Formula  Space group  System  Theory  Calculated smallest direct gap [eV]
AlB5N6  P3m1, trigonal  biaxial ε_∥ = -1.2%, (10-10) plane  DFT-PBEsol  4.316